DFT results

DD-PBE0 on HSE06 geometries gives substitutional C on the O site in HfO2 (Pca21, no. 29) (charge +1, spin 1/2, on the O site with 4 Hf at a mean 2.18 Å, about C1 symmetry, nucleus: Hf with 6 O at 2.05 to 2.25 Å and 1 C at 2.36 Å, 2.36 Å from the atom with the most spin) (remark: the electron may be partly the host's own; the isotropic part lacks core polarization) an isotropic ¹⁷⁷Hf hyperfine coupling a of 77.8 MHz and an axial ¹⁷⁷Hf hyperfine coupling b (A∥ = a + 2b) of 8.10 MHz.